According to r²SCAN+rVV10//rev-vdW-DF2, the reaction Rh(acac)(cod)* → Rh(CH3C(O)CHC(CH2)O)(cod)* + H* on Rh(211) (acac: acetylacetonate, cod: 1,5-cyclooctadiene) (remark: the same calculation in rev-vdW-DF2 missed its lab check; the slab's lower magnetic state isn't used) has an activation energy from the adsorbed reactant of 0.38 eV and a saddle-point energy with respect to the gaseous reactant of -3.87 eV.
According to optB88-vdW//rev-vdW-DF2, the surface reaction AlH<sub>3</sub>I* → AlH<sub>3</sub>* + I* on aluminum-terminated D023-ZrAl<sub>3</sub>(110) (remark: the same calculation in rev-vdW-DF2 missed its lab check) has an activation energy from the adsorbed reactant of 0.07 eV.
At the rev-vdW-DF2 level, the reaction Al(CH3CH(CH2)CH3)2(Cp)* → Al(CH3CH(CH2)CH3)2* + (Cp)* on Al/Ru-terminated RuAl(110) (remark: this method missed its lab check; an adsorbate's ring lies on the surface, and has nearly left its metal) shows an activation energy from the adsorbed reactant of 0.32 eV.
At the RPBE//rev-vdW-DF2 level, the reaction Sc(CH3C(O)CHC(CH2)O)* → Sc* + CH3C(O)CHC(CH2)O* on Sc/Si-terminated ScSi(010) (axes c < a < b) (remark: the saddle has no imaginary mode on a rigid slab) shows an activation energy from the adsorbed reactant of 1.51 eV.
At the optB88-vdW//rev-vdW-DF2 level, MoOCl<sub>3</sub>* dissociation to MoOCl<sub>2</sub>* + Cl* on Cl/Mo(110) with an initial coverage of 8.0 Cl atoms/nm² (1.12 nm² surface supercell) (remark: the same calculation in rev-vdW-DF2 missed its lab check on clean surfaces' barriers; the layer rearranges into a higher form than its reference, and a lower one may exist; the barrier may be too high, as the path starts above the reactants' lowest state) shows an activation energy from the adsorbed reactant of 0.98 eV.
At the optB88-vdW//rev-vdW-DF2 level, the reaction Ru(CH2CHCHCH2)(CO)3* → Ru(CO)3* + CH2CHCHCH2* on Ru(0001) precovered with 10.1 O per nm² (1.59 nm² cell) (remark: the same calculation in rev-vdW-DF2 missed its lab check on clean surfaces' barriers; a ligand is bound by another atom than usual; the barrier may be too high, as the path starts above the reactants' lowest state; only an estimate, as no saddle converged) shows an activation energy from the adsorbed reactant of 0.46 eV.
At the r²SCAN+rVV10//rev-vdW-DF2 level, the reaction Ni(CH2CHCH2)(Cp)* → Ni(cyclo[CCHCHCHCH])(CH2CHCH2)* + H* on Si-terminated NiSi2(111) precovered with 5.2 CH2CHCH2 per nm² (1.15 nm² cell) (remark: the same calculation in rev-vdW-DF2 missed its lab check on clean surfaces' barriers; the surface itself rearranges; the layer rearranges into a lower form than its reference; the layer has a lower arrangement that the search missed; the saddle has no imaginary mode on a rigid slab; counts from the reactant's rearranged layer; the search may have missed a lower arrangement of the layer; a lower path may have been missed) shows an activation energy from the adsorbed reactant of 2.65 eV.
According to optB88-vdW//rev-vdW-DF2, the reaction CH3CH2OH* → CH3CHOH* + H* on Ir(111) precovered with 1.9 (Cp) per nm² (1.61 nm² cell) (remark: the same calculation in rev-vdW-DF2 missed its lab check on clean surfaces' barriers; the layer has a lower arrangement that the search missed) has an activation energy from the adsorbed reactant of 0.79 eV and an activation barrier for the back reaction starting from separately adsorbed products of 0.96 eV.
According to rev-vdW-DF2, the reaction C2H6* → 2 CH3* on Mo/Si-terminated tetragonal MoSi2(110) (remark: this method missed its lab check) has an activation energy from the adsorbed reactant of 2.59 eV and a saddle-point energy with respect to the gaseous reactant of 2.23 eV.
At the RPBE//rev-vdW-DF2 level, the reaction Hf(CpH)Cl2* → HfCl2* + CpH* on Hf/N-terminated HfN(100) (remark: only an estimate, as no saddle converged) shows an activation energy from the adsorbed reactant of 1.28 eV.
According to rev-vdW-DF2, the reaction cyclo[C(CH3)(NCH3)N(CH3)SiH2]* → SiH2N(C(CH3)(NCH3))(CH3)* on Ni/Si-terminated NiSi(010) (axes b < a < c) (remark: this method missed its lab check; a bond is so stretched that an adsorbate may be little more than its pieces; the barrier may be far too high, as the path may not begin at the reactant's lowest pose; the path may not begin at the reactant's pose) has an activation energy from the adsorbed reactant of 0.45 eV.
According to RPBE//rev-vdW-DF2, the reaction Al(dmap)I2* → Al(dmap)I* + I* on Al/Ni-terminated NiAl(110) (dmap: 1-dimethylamino-2-propoxide) (remark: a bond is so stretched that an adsorbate may be little more than its pieces; the barrier may be too low, as DFT didn't follow the whole path; the reactant is unbound in this method, so this means little) has an activation energy from the adsorbed reactant of 0.00 eV.
At the rev-vdW-DF2 level, the reaction CoCp2* → Co(cyclo[CCHCHCHCH])(Cp)* + H* on Co/Si-terminated CoSi(100) precovered with 5.1 CH3 per nm² (1.56 nm² cell) (remark: this method missed its lab check on clean surfaces' barriers) shows an activation energy from the adsorbed reactant of 0.12 eV and a transition-state energy relative to that on the clean surface, both referenced to the gas phase of 0.49 eV.
According to RPBE//rev-vdW-DF2, Ta(HI)NI<sub>3</sub>* → TaNI<sub>3</sub>* + HI* on TaN(10-11) (ε phase, N-term.) (remark: only an estimate, as no saddle converged) has an activation energy from the adsorbed reactant of 0.28 eV.
At the r²SCAN+rVV10//rev-vdW-DF2 level, the elementary step H<sub>2</sub>O* → OH* + H* on the Al/Cu-terminated η2-CuAl(001) surface, with cell axes ordered b < c < a (remark: the same calculation in rev-vdW-DF2 missed its lab check) shows an activation energy from the adsorbed reactant of 0.63 eV and a saddle-point energy with respect to the gaseous reactant of -0.26 eV.
According to RPBE//rev-vdW-DF2, the reaction CH2CH* → CH2* + CH* on Si-terminated HfSi(210) (axes b < c < a) has an activation energy from the adsorbed reactant of 1.73 eV.
At the rev-vdW-DF2 level, the reaction AlI3* → AlI2* + I* on Al-terminated θ-CuAl2(001) precovered with 15.7 Al per nm² (1.46 nm² surface supercell) (remark: this method missed its lab check on clean surfaces' barriers; an adsorbed state may be short-lived) shows an activation energy from the adsorbed reactant of 0.15 eV.
According to optB88-vdW//rev-vdW-DF2, SiH<sub>3</sub>CH<sub>3</sub>(a) → SiH<sub>2</sub>CH<sub>3</sub>(a) + H(a) on Si-terminated TaSi<sub>2</sub>(10-12) predosed to a coverage of 17.7 Ta atoms/nm² (1.53 nm² surface supercell) (remark: the same calculation in rev-vdW-DF2 missed its lab check on clean surfaces' barriers; it may split as it lands; the layer has a lower arrangement that the search missed; further bonds break past the saddle) has an activation energy from the adsorbed reactant of 0.36 eV.
At the RPBE//rev-vdW-DF2 level, SiClOC(CH<sub>3</sub>)(CHC(CH<sub>3</sub>)(O))(a) → SiOC(CH<sub>3</sub>)(CHC(CH<sub>3</sub>)(O))(a) + Cl(a) on CoSi<sub>2</sub> (110) with Co/Si termination shows an activation energy from the adsorbed reactant of 1.10 eV.
According to r²SCAN+rVV10//rev-vdW-DF2, the reaction SiBrI* → SiBr* + I* on Si-terminated Mo5Si3(110) (remark: the same calculation in rev-vdW-DF2 missed its lab check) has an activation energy from the adsorbed reactant of 0.32 eV.
At the optB88-vdW//rev-vdW-DF2 level, cyclo[C(CH<sub>3</sub>)(SiI<sub>2</sub>)CHCHCHCH]* + * → cyclo[C(CH<sub>3</sub>)(SiI)CHCHCHCH]* + I* on Si-terminated ZrSi<sub>2</sub>(021), Miller indices referred to axes with c < a < b (remark: the same calculation in rev-vdW-DF2 missed its lab check; the saddle has no imaginary mode on a rigid slab; the barrier may be too low, as DFT didn't follow the whole path) shows an activation energy from the adsorbed reactant of 0.21 eV.